Q: What does PBEsol give for the band of the Si-O stretch of OH bonded to Si (mixed with the motion of the slab's own bonds; bend of OH bonded to Si; 5 modes per cell) at the reacting site before the step O-H* + HfCl4 → O-HfCl3* + HCl on amorphous SiO₂ surface model (OH coverage = 4.1 nm⁻²) (computational cell 1.5 nm² in area) (remark: one small patch, and a learned potential made the glass)?
A: The mean bond length ⟨r⟩ of the stretching bonds is 1.628 angstrom.